Computed values

Q: What does r2SCAN+rVV10 give for a (001)-oriented C7H8BNO2 surface [P2_12_12_1] (terminated by H over CH, H, H, CO, H, BO, C, HN and CH)?
A: The outward relaxation of surface H atoms relative to the slab center is 0.04 Å.

Q: What does r2SCAN+rVV10 give for a (150)-oriented SnS surface [Cmc2_1] (terminated by S over Sn and S)?
A: The outward relaxation of surface S atoms relative to the slab center is 0.00 Å.

Task: estimate the r2SCAN+rVV10 result for a (10-12)-oriented CuBaAs surface [P6_3/mmc] (terminated by CuAs over 2 Ba).
Answer: outward relaxation of surface Cu atoms relative to the slab center -0.35 Å and outward relaxation of surface As atoms relative to the slab center -0.17 Å

Q: What does r2SCAN give for a (001)-oriented Ga3IrY3 surface [C2/m] (terminated by Ga over Ir)?
A: The outward relaxation of surface Ga atoms relative to the slab center is 0.03 Å.

Q: What does r2SCAN give for a (101)-oriented RuUSb2 surface [P4/nmm] (terminated by Sb over RuSb)?
A: The outward relaxation of surface Sb atoms relative to the slab center is 0.12 Å.

Task: estimate the r2SCAN result for a (100)-oriented SnAu2Mg3 surface [P4/mmm] (terminated by half a plane of Au2Sn over 3 Mg).
Answer: outward relaxation of surface Sn atoms relative to the slab center -0.34 Å and outward relaxation of surface Au atoms relative to the slab center -0.13 Å

Task: estimate the r2SCAN result for a (210)-oriented Mg3NF3 surface [Pm-3m] (terminated by half a plane of MgF2 over Mg2NF).
Answer: outward relaxation of surface Mg atoms relative to the slab center 0.40 Å

Q: What does r2SCAN give for a (001)-oriented Mg2BaSi2O7 surface [C2/c] (terminated by MgO over O)?
A: The outward relaxation of surface O atoms relative to the slab center is 0.12 Å and the outward relaxation of surface Mg atoms relative to the slab center is -0.23 Å.

Q: What does r2SCAN give for the (114) surface of Ni5Zn2Al [I4/mmm] (ending in Ni5Zn2Al over Ni5Zn2Al)?
A: The outward relaxation of surface Zn atoms relative to the slab center is 0.24 Å and the outward relaxation of surface Al atoms relative to the slab center is 0.03 Å.

Task: estimate the r2SCAN result for a (100)-oriented θ-Al2Cu surface (terminated by half a plane of Cu over Al).
Answer: outward relaxation of surface Cu atoms relative to the slab center -0.34 Å

Q: What does r2SCAN give for the (10-10) surface of CeCuPb [P63/mmc] (ending in half a plane of Ce over CuPb)?
A: The outward relaxation of surface Ce atoms relative to the slab center is -0.30 Å.

Task: estimate the r2SCAN+rVV10 result for a (10-11)-oriented TlSbTe2 surface [R-3m] (terminated by half a plane of Tl over Te).
Answer: outward relaxation of surface Tl atoms relative to the slab center -0.17 Å